Calculated properties

cubic potassium tetrahydridoborate(110) (F-43m, #216) (film thickness 9.4 Å) was studied in DFT (r2SCAN), where its electron affinity (EA) equals 0.7 eV.

Within DFT-PBEsol, a (101) surface slab of bismuth oxytelluride (Bi2O2Te) (thickness ≈ 8 Å, indices referred to the ordered cell, La substituted for the outermost Bi) is found to have an electron affinity (EA) of 1.2 eV.